Relaxed structures from a DFT study of these cases:
- P on Si's site with added H near the interface of nitrided SiO2 on 4H-SiC(11-20)
- P on Si's site near the interface of nitrided SiO2 on 4H-SiC(11-20)

They can include metastable forms and reference structures, such as a clean host or a free molecule. Learned potentials proposed many of the starting structures, and made any amorphous part.

A periodic cell (C68H4N12O60PSi106, charge -1), relaxed in r2SCAN:
251
Lattice="10.6618 0 0 0 10.0772 0 0.2082 1.0451 27.3764" pbc="T T T"
Si 2.63 0.174 0.6
C 2.718 2.136 0.56
Si 0.942 2.886 0.638
Si 8.01 0.407 0.73
Si 9.944 5.391 0.687
Si 6.192 7.822 0.714
C 6.297 9.696 0.699
Si 6.262 2.86 0.785
Si 4.582 5.292 0.78
Si 0.929 7.846 0.773
N 0.999 9.61 0.847
N 7.848 2.158 0.907
N 0.87 4.649 0.851
N 6.206 4.612 0.896
N 4.616 7.045 0.901
N 10.003 7.142 0.897
C 0.034 2.134 2.131
C 8.927 4.674 2.124
C 3.612 9.665 2.125
Si 0.069 0.244 2.172
Si 5.369 0.27 2.201
C 5.341 2.153 2.244
Si 3.576 2.751 2.205
Si 8.905 2.783 2.179
C 3.576 4.648 2.218
Si 1.812 5.279 2.207
Si 7.157 5.291 2.201
C 1.867 7.16 2.219
C 7.198 7.178 2.151
Si 3.639 7.759 2.209
Si 8.973 7.805 2.184
C 8.956 9.707 2.156
Si 2.712 0.226 3.713
Si 8.062 0.255 3.739
C 2.686 2.125 3.724
C 8.057 2.158 3.75
Si 0.911 2.759 3.726
C 0.927 4.652 3.747
Si 9.814 5.29 3.732
C 9.822 7.191 3.749
Si 6.29 7.806 3.736
C 0.931 9.694 3.737
C 6.279 9.699 3.724
Si 6.264 2.775 3.767
C 6.278 4.669 3.759
Si 4.487 5.282 3.765
C 4.509 7.182 3.761
Si 0.949 7.801 3.758
Si 0.052 0.247 5.286
Si 5.386 0.247 5.273
C 0.042 2.141 5.274
C 5.374 2.143 5.286
Si 3.592 2.758 5.279
Si 8.93 2.769 5.295
C 3.596 4.648 5.288
C 8.931 4.659 5.274
Si 1.818 5.281 5.29
Si 7.156 5.293 5.296
C 1.832 7.178 5.285
C 7.166 7.186 5.272
Si 3.612 7.804 5.291
Si 8.94 7.808 5.292
C 3.606 9.693 5.26
C 8.937 9.697 5.277
C 2.708 2.139 6.815
C 8.041 2.146 6.829
Si 0.932 2.764 6.822
Si 6.263 2.773 6.829
C 0.933 4.652 6.822
C 6.268 4.661 6.828
Si 4.489 5.285 6.83
Si 9.821 5.29 6.826
C 4.493 7.182 6.819
C 9.823 7.183 6.823
Si 0.937 7.804 6.826
Si 6.272 7.807 6.821
C 0.939 9.693 6.823
C 6.268 9.697 6.804
Si 2.715 10.323 6.817
Si 8.046 10.327 6.826
C 1.823 7.18 8.348
C 7.153 7.192 8.349
Si 5.385 10.336 8.344
C 10.708 2.141 8.357
C 5.374 2.152 8.351
Si 3.597 2.767 8.364
Si 8.931 2.768 8.377
C 3.599 4.65 8.356
C 8.933 4.657 8.361
Si 1.823 5.285 8.364
Si 7.157 5.303 8.371
Si 3.6 7.802 8.359
Si 8.926 7.805 8.368
C 3.603 9.697 8.355
C 8.939 9.695 8.358
Si 10.712 10.322 8.374
C 2.707 2.149 9.906
C 8.044 2.145 9.915
Si 0.929 2.763 9.908
Si 6.262 2.775 9.899
C 0.936 4.65 9.897
C 6.277 4.665 9.905
Si 4.495 5.285 9.895
Si 9.819 5.281 9.911
C 4.487 7.165 9.869
C 9.819 7.176 9.897
Si 0.944 7.798 9.898
Si 6.242 7.838 9.917
C 0.935 9.69 9.915
C 6.286 9.72 9.852
Si 2.707 10.332 9.908
Si 8.054 10.328 9.905
C 10.708 2.129 11.443
C 5.378 2.158 11.415
C 3.624 4.666 11.438
Si 1.84 5.285 11.43
C 1.854 7.188 11.399
C 7.199 7.174 11.414
Si 3.669 7.837 11.425
C 3.581 9.73 11.446
Si 5.384 10.306 11.391
Si 8.922 2.746 11.474
Si 3.599 2.774 11.455
C 8.929 4.639 11.454
Si 7.155 5.279 11.47
Si 8.98 7.8 11.465
C 8.939 9.69 11.452
Si 10.72 10.307 11.483
P 5.986 8.037 12.434
C 6.302 9.744 12.947
C 2.672 2.148 13.039
Si 0.898 2.723 13.015
Si 6.259 2.776 12.978
C 0.944 4.626 12.972
C 6.285 4.665 13.033
Si 4.513 5.281 13.005
Si 9.851 5.285 12.975
C 4.528 7.162 13.016
C 9.904 7.169 12.971
Si 1.007 7.781 12.966
Si 2.703 10.342 13
Si 8.094 10.283 13.044
C 8.026 2.117 13.051
C 0.959 9.671 13.08
N 2.043 7.091 14.224
N 10.591 1.99 14.325
N 5.231 2.134 14.252
N 3.515 4.617 14.314
Si 1.906 5.358 14.404
N 7.393 7.095 14.446
N 9.029 9.566 14.371
Si 5.352 10.456 14.38
Si 9.012 2.763 14.548
Si 3.654 2.868 14.463
Si 7.275 5.426 14.504
Si 3.604 7.818 14.491
Si 8.922 7.772 14.487
C 3.659 9.683 14.476
C 9.037 4.646 14.561
Si 10.606 10.313 14.564
H 3.152 10.038 15.384
O 6.343 10.123 15.598
O 0.976 5.108 15.737
O 9.814 7.117 15.749
H 8.436 2.251 15.812
O 6.472 4.804 15.798
Si 10.037 5.496 15.907
O 4.16 7.325 15.935
O 3.156 2.508 15.996
O 0.471 9.895 16.087
O 4.17 4.666 17.144
Si 5.766 5.005 17.208
Si 6.425 9.995 17.169
Si 3.349 3.305 17.409
O 9.584 5.044 17.408
Si 4.679 7.565 17.438
O 7.82 9.335 17.583
O 5.879 6.525 17.739
O 5.189 9.082 17.66
Si 0.559 9.949 17.712
O 6.438 1.38 17.812
O 0.42 1.417 18.148
O 1.919 3.563 18.092
O 6.412 3.978 18.278
O 1.984 9.398 18.257
O 4.229 2.472 18.504
O 3.488 7.311 18.509
O 10.114 9.131 18.592
Si 5.835 2.542 18.723
Si 0.966 2.645 19.017
Si 9.903 5.008 18.982
Si 8.555 9.271 19.009
O 0.464 6.027 19.327
Si 2.776 8.492 19.343
O 10.345 3.524 19.457
O 7.91 8.011 19.793
O 8.647 5.477 19.91
O 8.282 10.57 19.958
O 3.946 9.336 20.074
O 6.3 2.308 20.242
O 1.837 2.144 20.285
O 1.812 7.9 20.51
Si 0.683 6.78 20.744
Si 8.454 6.852 20.762
Si 7.217 1.19 20.966
O 9.92 7.391 21.235
Si 4.571 9.779 21.486
O 6.16 10.134 21.478
Si 2.364 1.827 21.759
O 3.76 1.037 21.88
O 1.057 5.71 21.912
O 7.481 6.619 22.027
O 8.069 1.954 22.123
O 1.183 0.969 22.479
O 4.307 8.576 22.538
O 2.648 3.166 22.633
O 9.693 4.115 22.646
O 7.013 4.214 22.936
Si 8.337 3.273 23.033
Si 0.191 5.155 23.166
Si 6.851 5.793 23.284
O 5.314 6.302 23.551
Si 4.945 7.877 23.842
O 10.186 6.366 23.976
O 6.396 8.53 24.058
Si 1.029 10.839 24.074
Si 2.318 3.389 24.2
O 1.204 4.54 24.257
O 10.141 10.716 24.444
O 1.916 9.582 24.524
O 8.595 2.788 24.566
O 7.696 5.982 24.664
O 1.653 2.055 24.826
O 8.889 8.26 25.048
O 7.564 10.525 25.008
O 3.606 3.746 25.089
Si 9.101 6.66 25.116
O 4.011 8.217 25.136
Si 8.899 1.335 25.195
Si 7.434 8.937 25.199
Si 2.854 9.169 25.774
Si 4.041 3.997 26.623
O 9.535 6.125 26.581
O 6.906 8.405 26.623
O 3.393 10.491 26.613
O 9.166 1.321 26.781
O 5.594 3.48 26.829
H 0.408 3.622 26.778
O 4.109 5.626 26.843
O 1.885 8.369 26.795
H 5.967 11.087 27.184

A periodic cell (C68H4N12O60PSi106, charge -1), relaxed in r2SCAN:
251
Lattice="10.6618 0 0 0 10.0772 0 0.2082 1.0451 27.3764" pbc="T T T"
Si 2.624 0.165 0.614
C 2.712 2.126 0.572
Si 8.005 0.395 0.74
Si 0.936 2.875 0.653
Si 9.941 5.381 0.694
Si 6.187 7.812 0.724
C 6.292 9.685 0.708
Si 6.256 2.847 0.799
Si 4.577 5.281 0.79
Si 0.925 7.835 0.781
N 7.843 2.146 0.917
N 0.866 4.639 0.857
N 6.202 4.6 0.903
N 4.612 7.034 0.907
N 9.998 7.131 0.9
N 0.993 9.599 0.853
C 0.029 2.122 2.143
C 8.923 4.662 2.128
C 3.609 9.654 2.131
Si 0.065 0.233 2.185
Si 5.365 0.257 2.214
Si 3.571 2.74 2.22
Si 8.901 2.772 2.192
C 3.572 4.636 2.227
Si 1.809 5.268 2.215
Si 7.154 5.279 2.21
C 1.865 7.147 2.221
C 7.195 7.165 2.156
Si 3.635 7.75 2.221
Si 8.969 7.794 2.191
C 8.952 9.694 2.16
C 5.335 2.141 2.256
Si 2.709 0.207 3.721
Si 8.061 0.241 3.745
C 2.68 2.112 3.739
Si 0.905 2.748 3.737
Si 9.813 5.278 3.736
Si 6.291 7.795 3.742
C 0.928 9.683 3.745
C 6.276 9.686 3.735
C 8.051 2.145 3.761
Si 6.26 2.762 3.778
C 0.925 4.639 3.755
C 6.276 4.655 3.766
Si 4.486 5.271 3.772
C 4.511 7.169 3.769
C 9.824 7.178 3.753
Si 0.954 7.792 3.762
Si 0.047 0.237 5.292
Si 5.38 0.238 5.288
C 5.369 2.131 5.301
C 10.699 2.13 5.288
Si 3.59 2.748 5.292
Si 8.928 2.757 5.303
C 3.596 4.637 5.296
C 8.93 4.646 5.28
Si 1.821 5.272 5.293
Si 7.158 5.281 5.299
C 1.836 7.165 5.288
C 7.169 7.171 5.279
Si 3.611 7.797 5.296
Si 8.94 7.801 5.296
C 3.606 9.682 5.266
C 8.938 9.685 5.277
C 2.703 2.13 6.834
C 8.035 2.13 6.841
Si 0.93 2.754 6.828
Si 6.258 2.758 6.835
C 0.939 4.64 6.828
C 6.269 4.645 6.833
Si 4.492 5.275 6.83
Si 9.827 5.28 6.819
C 4.504 7.17 6.829
C 9.837 7.169 6.822
Si 0.951 7.797 6.821
Si 6.284 7.8 6.819
C 0.941 9.685 6.83
C 6.272 9.684 6.818
Si 2.721 10.31 6.819
Si 8.05 10.304 6.822
C 1.835 7.169 8.348
Si 5.372 10.324 8.345
C 5.369 2.137 8.37
C 10.705 2.134 8.371
Si 3.596 2.758 8.374
Si 8.931 2.756 8.376
C 3.603 4.646 8.368
C 8.938 4.644 8.361
Si 1.83 5.28 8.358
Si 7.168 5.281 8.359
C 7.173 7.167 8.355
Si 3.602 7.808 8.362
Si 8.941 7.804 8.351
C 3.607 9.689 8.353
C 8.943 9.684 8.356
Si 10.709 10.321 8.377
C 2.703 2.131 9.927
C 8.034 2.131 9.92
Si 0.926 2.754 9.909
Si 6.262 2.755 9.895
C 0.942 4.642 9.901
C 6.279 4.647 9.9
Si 4.504 5.283 9.889
Si 9.826 5.275 9.893
C 4.523 7.175 9.892
C 9.841 7.168 9.89
Si 0.972 7.801 9.886
Si 6.287 7.811 9.866
C 0.949 9.686 9.922
C 6.281 9.689 9.88
Si 2.727 10.299 9.9
Si 8.068 10.31 9.894
C 5.382 2.137 11.438
C 8.927 4.643 11.448
C 3.63 4.662 11.436
Si 1.843 5.271 11.418
Si 7.155 5.274 11.427
C 1.865 7.173 11.409
C 7.162 7.196 11.44
Si 3.63 7.821 11.4
Si 8.981 7.822 11.42
C 8.955 9.695 11.431
Si 5.386 10.321 11.393
C 10.7 2.133 11.455
Si 8.918 2.742 11.46
Si 3.594 2.763 11.458
C 3.617 9.697 11.451
Si 10.723 10.315 11.46
Si 9.857 5.285 12.946
C 9.914 7.172 12.95
P 6.364 7.802 12.937
C 6.315 9.626 12.943
C 2.669 2.143 13.049
C 8.009 2.106 13.049
Si 0.893 2.723 13.011
Si 6.25 2.758 12.98
C 0.944 4.627 12.976
C 6.273 4.65 13.01
Si 4.5 5.279 12.981
C 4.643 7.193 12.999
Si 1.025 7.799 12.956
Si 2.725 10.335 12.997
Si 8.1 10.272 12.991
C 0.97 9.685 13.079
N 2.073 7.107 14.21
N 7.298 7.165 14.213
N 10.579 2.014 14.338
N 5.237 2.135 14.276
N 3.513 4.632 14.312
Si 1.898 5.378 14.393
Si 7.239 5.369 14.436
Si 8.951 7.842 14.389
N 9.032 9.591 14.353
Si 5.35 10.445 14.356
Si 8.988 2.758 14.532
Si 3.652 2.873 14.46
C 8.995 4.673 14.534
Si 3.634 7.829 14.465
C 3.669 9.681 14.482
Si 10.622 10.338 14.556
H 3.156 10.023 15.391
O 6.37 10.106 15.563
O 0.917 5.201 15.716
O 9.584 7.115 15.732
H 8.414 2.284 15.812
O 6.469 4.977 15.804
Si 9.97 5.513 15.895
O 4.227 7.318 15.896
O 3.147 2.534 15.997
O 0.463 9.902 16.084
O 4.163 4.694 17.132
Si 6.409 10.021 17.143
Si 5.745 5.064 17.225
Si 3.341 3.331 17.407
O 9.544 5.072 17.399
Si 4.653 7.605 17.423
O 5.151 9.129 17.62
O 7.785 9.343 17.585
Si 0.542 9.984 17.712
O 6.421 1.418 17.758
O 5.847 6.572 17.789
O 0.396 1.455 18.128
O 1.91 3.59 18.087
O 6.42 4.002 18.234
O 1.964 9.454 18.278
O 3.428 7.349 18.447
O 4.229 2.511 18.503
O 10.09 9.155 18.572
Si 5.838 2.569 18.698
Si 0.949 2.673 19.013
Si 9.877 5.035 18.977
Si 8.535 9.289 19.006
O 0.439 6.054 19.311
Si 2.754 8.515 19.338
O 10.324 3.55 19.438
O 7.895 8.032 19.794
O 8.623 5.502 19.902
O 8.272 10.595 19.941
O 3.957 9.312 20.061
O 6.313 2.334 20.209
O 1.81 2.169 20.283
O 1.797 7.909 20.499
Si 0.665 6.793 20.739
Si 8.437 6.872 20.768
Si 7.211 1.213 20.958
O 9.905 7.412 21.227
Si 4.565 9.784 21.477
O 6.149 10.158 21.456
O 3.744 1.044 21.835
Si 2.347 1.838 21.756
O 1.035 5.715 21.896
O 7.466 6.633 22.028
O 8.059 1.973 22.113
O 1.175 0.971 22.474
O 4.308 8.591 22.535
O 2.647 3.167 22.635
O 9.688 4.119 22.644
O 7.007 4.227 22.93
Si 8.329 3.283 23.039
Si 0.182 5.162 23.166
Si 6.841 5.804 23.291
O 5.303 6.311 23.546
Si 4.937 7.887 23.846
O 10.173 6.373 23.97
O 6.392 8.533 24.057
Si 1.016 10.844 24.075
Si 2.315 3.395 24.206
O 1.21 4.556 24.245
O 10.126 10.725 24.432
O 1.907 9.59 24.523
O 8.581 2.791 24.566
O 7.691 5.987 24.664
O 1.634 2.065 24.819
O 8.881 8.264 25.049
O 7.554 10.527 25.003
O 3.601 3.741 25.098
Si 9.097 6.665 25.124
O 3.997 8.223 25.129
Si 8.887 1.336 25.2
Si 7.425 8.939 25.207
Si 2.841 9.173 25.78
Si 4.035 3.988 26.639
O 9.535 6.121 26.579
O 6.894 8.402 26.624
O 3.383 10.492 26.614
O 9.156 1.317 26.781
O 5.588 3.469 26.839
H 0.405 3.609 26.79
O 4.105 5.618 26.849
O 1.873 8.365 26.791
H 5.958 11.078 27.197

A periodic cell (C68H4N12O60PSi106, net moment 1 μB), relaxed in r2SCAN:
251
Lattice="10.6618 0 0 0 10.0772 0 0.2082 1.0451 27.3764" pbc="T T T"
Si 2.636 0.171 0.602
C 2.725 2.132 0.564
Si 0.949 2.881 0.639
Si 8.017 0.401 0.731
Si 9.952 5.387 0.685
Si 6.199 7.816 0.716
C 6.304 9.69 0.704
Si 6.269 2.854 0.785
Si 4.589 5.287 0.781
Si 0.936 7.842 0.775
N 7.855 2.151 0.91
N 0.877 4.644 0.855
N 6.213 4.606 0.9
N 4.624 7.039 0.909
N 10.01 7.137 0.902
N 1.006 9.606 0.853
C 0.042 2.128 2.135
C 8.935 4.668 2.126
C 3.62 9.659 2.13
Si 0.076 0.239 2.174
Si 5.377 0.264 2.203
C 5.349 2.147 2.247
Si 3.584 2.745 2.205
Si 8.913 2.778 2.179
C 3.583 4.642 2.222
Si 1.82 5.274 2.206
Si 7.165 5.285 2.201
C 1.875 7.154 2.223
C 7.205 7.172 2.157
Si 3.646 7.754 2.212
Si 8.98 7.8 2.185
C 8.963 9.701 2.16
Si 2.72 0.218 3.715
Si 8.07 0.248 3.738
C 2.695 2.118 3.729
Si 0.919 2.752 3.725
Si 9.822 5.284 3.73
Si 6.299 7.8 3.739
C 0.939 9.687 3.742
C 6.287 9.691 3.731
C 8.065 2.151 3.753
Si 6.272 2.767 3.766
C 0.935 4.645 3.751
C 6.286 4.661 3.762
Si 4.495 5.275 3.765
C 4.517 7.175 3.769
C 9.831 7.184 3.753
Si 0.958 7.794 3.758
Si 0.062 0.239 5.285
Si 5.395 0.237 5.274
C 0.051 2.134 5.278
C 5.382 2.134 5.292
Si 3.6 2.75 5.278
Si 8.94 2.761 5.291
C 3.605 4.641 5.293
C 8.94 4.651 5.277
Si 1.827 5.274 5.288
Si 7.165 5.285 5.294
C 1.842 7.171 5.292
C 7.175 7.178 5.283
Si 3.621 7.798 5.294
Si 8.949 7.801 5.29
C 3.615 9.686 5.266
C 8.946 9.69 5.28
C 2.717 2.132 6.823
C 8.049 2.137 6.831
Si 0.941 2.756 6.819
Si 6.272 2.762 6.827
C 0.942 4.645 6.827
C 6.276 4.651 6.831
Si 4.497 5.277 6.828
Si 9.831 5.281 6.819
C 4.504 7.173 6.832
C 9.835 7.174 6.826
Si 0.949 7.799 6.826
Si 6.28 7.8 6.824
C 0.949 9.686 6.827
C 6.278 9.687 6.814
Si 2.723 10.316 6.816
Si 8.054 10.32 6.823
Si 5.393 10.322 8.346
C 5.381 2.139 8.358
C 10.716 2.131 8.362
Si 3.605 2.758 8.364
Si 8.94 2.757 8.368
C 3.607 4.643 8.363
C 8.941 4.646 8.361
Si 1.833 5.278 8.36
Si 7.167 5.286 8.363
C 1.838 7.172 8.357
C 7.171 7.177 8.367
Si 3.613 7.798 8.362
Si 8.946 7.8 8.359
C 3.612 9.69 8.363
C 8.949 9.686 8.359
Si 10.724 10.311 8.37
C 2.715 2.138 9.916
C 8.048 2.136 9.913
Si 0.936 2.754 9.904
Si 6.267 2.754 9.895
C 0.942 4.644 9.9
C 6.276 4.651 9.903
Si 4.498 5.279 9.893
Si 9.828 5.273 9.898
C 4.505 7.167 9.893
C 9.836 7.168 9.896
Si 0.961 7.797 9.894
Si 6.258 7.824 9.9
C 0.95 9.683 9.923
C 6.29 9.696 9.869
Si 2.72 10.321 9.911
Si 8.059 10.321 9.891
C 5.386 2.125 11.428
C 10.711 2.128 11.446
C 8.929 4.639 11.447
C 3.625 4.658 11.44
Si 1.84 5.274 11.428
Si 7.155 5.269 11.438
C 1.872 7.18 11.416
C 7.171 7.192 11.442
Si 3.679 7.823 11.434
Si 8.989 7.805 11.43
C 8.949 9.691 11.44
Si 5.398 10.27 11.4
Si 8.927 2.742 11.457
Si 3.599 2.757 11.458
C 3.603 9.705 11.459
Si 10.735 10.307 11.475
P 6.293 7.824 12.885
C 2.672 2.145 13.049
C 8.018 2.116 13.037
Si 0.896 2.722 13.013
Si 6.252 2.753 12.97
C 0.937 4.627 12.979
C 6.267 4.648 13.01
Si 4.491 5.275 12.998
Si 9.851 5.284 12.955
C 4.612 7.178 13.025
C 9.902 7.172 12.963
Si 1.017 7.793 12.966
C 6.314 9.646 12.959
Si 2.707 10.34 13
Si 8.09 10.297 13.006
C 0.958 9.677 13.088
N 2.061 7.1 14.219
N 7.285 7.171 14.185
N 10.574 2.008 14.33
N 5.238 2.122 14.259
N 3.503 4.62 14.319
N 9.016 9.585 14.349
Si 1.891 5.371 14.408
Si 7.229 5.388 14.437
Si 8.931 7.833 14.411
Si 5.357 10.44 14.386
Si 8.986 2.764 14.535
Si 3.652 2.863 14.473
C 8.986 4.676 14.536
Si 3.618 7.825 14.495
C 3.66 9.684 14.48
Si 10.609 10.33 14.568
H 3.155 10.038 15.39
O 6.353 10.08 15.592
O 0.904 5.193 15.72
O 9.571 7.111 15.745
H 8.403 2.277 15.804
O 6.455 4.987 15.796
Si 9.958 5.508 15.911
O 4.205 7.332 15.925
O 3.163 2.517 16.006
O 0.444 9.894 16.087
O 4.163 4.688 17.13
Si 5.744 5.062 17.228
Si 6.407 10.01 17.176
Si 3.348 3.323 17.42
O 9.534 5.059 17.407
Si 4.648 7.601 17.455
O 7.789 9.335 17.596
O 5.149 9.123 17.656
Si 0.538 9.972 17.721
O 6.425 1.416 17.762
O 5.848 6.567 17.793
O 0.4 1.445 18.125
O 1.91 3.578 18.082
O 6.428 3.997 18.224
O 1.964 9.433 18.265
O 4.238 2.51 18.514
O 3.43 7.336 18.48
O 10.091 9.142 18.58
Si 5.848 2.569 18.707
Si 0.951 2.663 19.015
Si 9.872 5.024 18.988
Si 8.537 9.277 19.021
O 0.432 6.047 19.314
O 10.325 3.539 19.439
Si 2.745 8.512 19.351
O 7.891 8.019 19.799
O 8.616 5.487 19.909
O 8.277 10.586 19.951
O 3.937 9.325 20.072
O 6.33 2.337 20.214
O 1.819 2.157 20.277
O 1.781 7.912 20.506
Si 0.658 6.786 20.744
Si 8.431 6.859 20.775
Si 7.216 1.208 20.966
O 9.898 7.399 21.235
Si 4.563 9.787 21.483
O 6.148 10.155 21.453
Si 2.353 1.837 21.754
O 3.752 1.05 21.851
O 1.038 5.708 21.897
O 7.46 6.624 22.035
O 8.062 1.963 22.125
O 1.18 0.97 22.472
O 4.309 8.589 22.538
O 2.642 3.173 22.627
O 9.688 4.115 22.646
O 7.006 4.218 22.943
Si 8.332 3.278 23.044
Si 0.185 5.156 23.166
Si 6.84 5.795 23.298
O 5.304 6.307 23.558
Si 4.944 7.885 23.845
O 10.179 6.369 23.971
O 6.398 8.533 24.057
Si 1.025 10.842 24.07
Si 2.318 3.395 24.198
O 1.208 4.551 24.251
O 10.136 10.72 24.435
O 1.914 9.587 24.524
O 8.591 2.79 24.573
O 7.693 5.985 24.671
O 1.648 2.061 24.819
O 7.563 10.526 25.015
O 3.607 3.745 25.089
Si 9.101 6.662 25.118
O 4.011 8.223 25.136
O 8.89 8.262 25.05
Si 8.899 1.334 25.197
Si 7.435 8.937 25.201
Si 2.853 9.173 25.773
Si 4.047 3.993 26.622
O 9.541 6.124 26.58
O 6.908 8.399 26.625
O 3.395 10.493 26.615
O 9.174 1.315 26.783
O 5.599 3.475 26.831
H 0.414 3.616 26.781
O 4.115 5.622 26.846
O 1.889 8.369 26.796
H 5.973 11.081 27.19
